[PBEsol] Mg3La3PdAu2 [P31m], Y substituting for La, 1 in 9: substitutional energy = -0.14 eV
[r2SCAN] cubic CoHfIrSc(110) surface [F4̄3m], 9.0 Å film: E_vac − EF = 4.14 eV
[PBEsol] monoclinic HfMo₄N₈W₃ [Pm]: density of electronic states g(E) within roughly 0.4 eV on either side of the Fermi level = 0.387 states/eV per atom
[HSE06] monoclinic Cd₂MgTe₃ [Cc]: atomic volume = 34.8 Å^3/atom
[HSE06] TiTaNb2C3 [R3m], (11-20) surface, 7.8 Å film: E_vac − EF = 3.53 eV
[LDA] trigonal Al₆Cu₃Ru [P3m1], In substituting for Al (InAl) (site 1 of 6), 1 in 18 (remark: doubtful: it includes the strain energy of another functional's geometry): substitutional energy = 0.67 eV
[LDA] CGeTi₂ MAX phase [P6₃/mmc], neutral C interstitial (Cᵢ), 32-atom cell, from the pure elements (remark: doubtful: it includes the strain energy of another functional's geometry): E_form = 2.63 eV
[r2SCAN] orthorhombic Mo₅Sc [Cmmm]: computed electronic band gap = 0.00 eV
[r2SCAN] tetragonal Ni₃RuSi₄Y₂ [P4̄m2], Mn substituting for Ni (MnNi) (4-fold site), 1 in 12: substitutional energy = 0.65 eV
[r2SCAN] rhombohedral NbTa₆(101̄1) surface [R3̄], 8.2 Å film: average nearest-neighbor distance ⟨dNN⟩ = 2.723 Å, vertical distance between the film's topmost and bottommost nuclei = 7.292 Å, shortest interatomic distance d_min = 2.646 Å
[OFR2] trigonal Ge₉SiSn₂ [P3m1], Sb substituting for Ge (SbGe) (site 7 of 9), 1 in 36 (remark: doubtful: it includes the strain energy of another functional's geometry): substitutional energy = 0.52 eV
[PBEsol] monoclinic Al₂In₂N₃P [Pm], neutral antisite In on the P sublattice (InP) (next to 2 Al and 2 In), 32-atom cell, from the pure elements: E_form = 2.28 eV
[r2SCAN] orthorhombic GeS₂(010) surface [Fdd2], 9.4 Å film: surface energy per unit area = 0.32 J m⁻²
[r2SCAN] rhombohedral BrCa₂N(112̄0) surface [R3̄m], 5.5 Å film: ionization energy = 2.91 eV
[HSE06] Cs2CuNiAs2 [P1] (remark: doubtful: it includes the strain energy of another functional's geometry): enthalpy of mixing ΔH_mix from the C2/m end members CsCuAs and CsNiAs = 16.48 meV per atom
[r2SCAN] tetragonal CuSi₃Sr [I4mm], neutral vacant Cu site (VCu), 25-atom cell, from the pure elements: E_form = 1.62 eV
[PET-OMat-S (machine-learned potential)] Ag3AuIn8 [P422]: G_VRH = 9.34 GPa, VRH-averaged elastic modulus E = 26.48 GPa, highest zone-center phonon frequency of the computed cell = 141.0 cm⁻¹, enthalpy of mixing ΔH_mix from the I4/mcm end members AgIn₂ and AuIn₂ = -3.740 meV per atom, Hill-averaged Poisson ratio = 0.417, isotropic aggregate VP = 2.779 km/s
[HSE06] hexagonal AlAuHf(112̄0) surface [P6̄m2], 6.6 Å film: density of electronic states g(E) within roughly 0.2 eV on either side of the Fermi level = 0.475 states/eV per atom
[HSE12] Nb4AlC3 [P63/mmc], Co substituting for Al, 25% Co: density of electronic states g(E) within roughly 0.4 eV on either side of the Fermi level = 0.217 states/eV per atom, spin polarization near the Fermi level = -3.41 %, total magnetic moment per cell = 2.87 μ_B, largest local spin magnetic moment μ_spin = 2.702 μ_B
[HSE06] orthorhombic Fe₅Ir(010) surface [Cmmm], 8.6 Å film: magnetic moment = 2.77 μB per atom
[HSE06] trigonal As₂HfP₂Ti₃(112̄0) surface [P3m1], 7.1 Å film: E_vac − EF = 4.26 eV
[PBEsol] triclinic Co₃La₄NiO₁₀ [P1̄]: ΔHf = -2.25 eV/atom
[PET-OMat-S (machine-learned potential)] hexagonal Ge₃NTi₅ [P6₃/mcm], neutral antisite N on the Ge sublattice (NGe), 36-atom cell, from the pure elements: E_form = 0.99 eV
[r2SCAN] Mg₂Ni₂Sc₃, (110)-oriented film, about 11 Å thick (on the ordered crystal's own axes), with Li for the outermost Mg: density of electronic states g(E) within roughly 0.2 eV on either side of the Fermi level = 0.771 states/eV per atom, spin polarization near the Fermi level = 10.48 %, largest local spin magnetic moment μ_spin = 0.594 μ_B